Calculated properties

Task: estimate the r2SCAN+rVV10 result for cubic ordered Hg$_{0.125}$Cd$_{0.875}$Te (#216).
Answer: E$_{form}$ -0.5 eV atom⁻¹